Simulation summary

Crystal & Symmetry & Theory & Imaginary part of the interband dielectric function at 0.5 eV & Imaginary part of the interband dielectric function at 0.75 eV & Imaginary part of the interband dielectric function at 1 eV & Imaginary part of the interband dielectric function at 1.25 eV & Imaginary part of the interband dielectric function at 1.5 eV & Imaginary part of the interband dielectric function at 2 eV \\
\hline
Ge1 Ni1 Pt2 & Fmmm & r2SCAN & 58 & 42 & 39 & 42 & 41 & 30 \\
In1 Ir1 Zr2 & P4/mmm & r2SCAN & 31 & 34 & 40 & 31 & 28 & 21 \\
Al2 Fe1 Ir1 & Fm-3m & r2SCAN & 49 & 29 & 24 & 25 & 30 & 17 \\
Ir1 Pd1 Y2 & P4/mmm & r2SCAN & 35 & 39 & 34 & 22 & 14 & 8.4 \\